First-principles data

## IrPt4Ni5 (space group P4/mmm)
PBEsol results
density of states within about 0.4 eV of the Fermi level: 1.516 states/eV per atom
spin polarisation near the Fermi level: -17.72 %
largest spin moment on one atom: 0.632 μB